Within PET-OMAD-S (machine-learned potential), tetragonal AgSnAs [P4_2/mmc] (remark: without LO-TO splitting) is found to have a highest zone-center phonon frequency of 267 cm-1.

rhombohedral AgAl [R-3m] (+1.2% (0001) biaxial strain) was studied in DFT-LDA, where its volume equals 16.1 Å³/atom.

Within DFT (PBEsol), LaOF [R-3m] (on the lattice of GdOF) is found to have a mean distance to the nearest neighbour of 2.341 Å and a mean distance from the La site to its 8 nearest neighbours of 2.371 Å.

A 2D sheet of ZrPtSe3Te was studied in DFT-LDA (remark: doubtful), where its work function equals 4.74 eV.

orthorhombic CrBiO4 [Cmcm] was studied in DFT (PBE), where its density equals 6.809 g/cm³, its mean distance to the nearest neighbour equals 1.916 Å, its lattice constant a equals 5.279 Å, its lattice constant b equals 10.26 Å, its lattice constant c equals 5.853 Å and its mean distance from the Bi site to its 4 nearest neighbours equals 2.271 Å.

Within DFT (PBEsol), rocksalt CeSb (-1% (001) biaxial strain) is found to have a density of 7.245 g/cm³, a mean distance to the nearest neighbour of 3.097 Å, a shortest distance from Ce to its first shell of neighbours of 3.097 Å, a longest distance from Ce to its first shell of neighbours of 3.129 Å and a strain normal to the (001) plane of 0.043 %.

Within DFT (PBEsol), orthorhombic Co3Pt2Cu3Al8 [Pmm2] (+1.2% (001) biaxial strain) is found to have a lattice constant a of 2.944 Å, a lattice constant b of 5.982 Å, a lattice constant c of 11.56 Å, a density of 7.941 g/cm³, a mean distance to the nearest neighbour of 2.516 Å and a shortest distance from Pt to its first shell of neighbours of 2.602 Å.

monoclinic FeGeO3 [C2/c] (ε_biax = +3% in the (001) plane, all other strains zero) was studied in PET-OMat-S (machine-learned potential) (remark: doubtful: it relaxed to a cell whose proportions differ from the given one's by over 8%), where its energy relative to the unstrained cell equals 13.31 meV/atom and its mean in-plane stress, positive in tension equals 5.337 GPa.